Calculated properties

With HSE06, we obtain for a titanium–zirconium defect pair (Ti_Al–Zr_Al) in aluminium nitride (AlN) (charge 0, spin 1, about Cs symmetry, nucleus: Al with 4 N at 1.83 to 1.90 Å, 3.23 Å from the atom with the most spin, mean of 2 alike) (remark: the ground state is unsure; the isotropic part lacks core polarization) an isotropic component of the aluminum-27 hyperfine interaction of 15.0 MHz and a ²⁷Al anisotropic hyperfine constant b (A∥ = a + 2b) of 1.11 MHz.